DFT results

We ran AM05 on ScInGaAl2N5 in Cm (remark: doubtful: it includes the strain energy of another functional's geometry) and found that its alloy formation enthalpy from the Imm2 parent compounds In2GaAl2N5 and Sc2GaAl2N5 is -3.535 meV/atom.